formula	symmetry	system	functional	remark	result	experiment
AuZn4Ga	P4/mmm	(110) surface, 9.7 Å film	HISS	-	calculated electronic band gap 0.00 eV	-
Sc4C3	I-43d, #220	fluorine substitutional on carbon (F_C), 1 of 12 replaced	r2SCAN	doubtful: the moment doesn't fit the electron count, so bands are partly filled on this k-mesh	total spin magnetic moment of the cell 2.436 Bohr magnetons; maximum site-projected spin moment 0.181 Bohr magnetons	-
Al7Ag2La2Sr	C2/m, #12	neutral missing aluminum atom (V_Al) (6-fold site), 36 atoms per supercell	r2SCAN+SOC	-	DOS within ~0.4 eV of EF 0.448 states/eV per atom	-
SnMg2SiN4	P2221, #17	-	PBEsol	-	G_VRH 73.98 GPa; VRH Young's modulus 190.8 GPa; Hill-averaged Poisson ratio 0.289	-
Cs2PbCl6	P-3	-	HSE06	-	calculated maximum bandgap in the neighbourhood of the Fermi energy 4.004 eV; calculated ε(lowest unoccupied) − ε(highest occupied) 2.600 eV	-
FeCo3Ni4	R3m	(11-20) surface, 4.9 Å film	PBEsol	-	DOS within ~0.2 eV of EF 1.303 states/eV per atom; spin polarization near the Fermi level -74.23 %; maximum site-projected spin moment 2.953 Bohr magnetons	-
CuAuTiHf	P4mm, #99	(110) face, thickness t = 9.3 Å	HISS	-	work function 4.52 eV	-
LaCoO3	Pnma	(100) surface, 5.3 Å film	HSE06	-	calculated electronic band gap 2.70 eV	bulk LaCoO3 (R-3c): band gap 0.3 eV
AlGa5P4As2	Cm, #8	-	r2SCAN	-	a 6.766 Å; b-axis lattice constant 11.72 Å; unit cell dimension c 6.768 Å	-
Ni2CuGeO6	R3, #146	-	AM05	-	DOS within ~0.4 eV of EF 0.545 states/eV per atom; spin polarization near the Fermi level -25.34 %; maximum site-projected spin moment 1.212 Bohr magnetons	-
hexagonal-diamond Ge	P63/mmc	-	HSE06	-	calculated maximum bandgap in the neighbourhood of the Fermi energy 0.360 eV; calculated ε(lowest unoccupied) − ε(highest occupied) 0.360 eV	-
Ta4NbC4	I4/m	-	HSE06	doubtful: it includes the strain energy of another functional's geometry	formation energy from the elements -0.77 eV atom⁻¹	-